First-principles data

Crystal; Space group; Case; Theory; Remark; Surface energy per unit area [J/m^2]
VS2; I-4m2, #119; (211) surface plane; r²SCAN; -; 0.3
Sc2HfGe4Se9; P-1, #2; (10-1) surface plane; r²SCAN+rVV10; -; 0.4
TiNb2S6; P-3m1, #164; (0001) surface plane; LDA; -; 0.2
TmAl2Ge2; P-3m1, #164; (01-12) surface plane; r²SCAN; -; 0.7
VMn3Co4; Im-3m; (211) surface; r²SCAN; -; 2.9
Zr6VBr11; P-1; (100) surface; r²SCAN+rVV10; -; 0.2
Zn5In2Sn5N12; Pc, #7; (011) surface plane; r²SCAN+rVV10; may be polar; 1.9
Cu21W11Se2S42; C2; (010) surface; r²SCAN; -; 0.0
antiperovskite Ca3SnO; -; (110) surface plane; r²SCAN; -; 0.9
B5AsP4; C2221, #20; (710) surface plane; r²SCAN+rVV10; -; 2.3
ErRh2Si3; P6/mmm, #191; (10-10) surface plane; GGA-PBEsol; -; 1.4
Cu5Sb4Te5; Imm2, #44; (501) surface plane; r²SCAN; -; 0.4
MgTa2N4; Cmcm, #63; (001) surface plane; r²SCAN; -; 1.5
KMnS2; I-42d, #122; (101) surface plane, another cut; r²SCAN; -; 0.4
NaPb12WS14; R-3, #148; (2-1-13) surface plane; r²SCAN+rVV10; -; 0.4
Y3As2O; P4/nmm, #129; (111) surface plane; r²SCAN; -; 0.9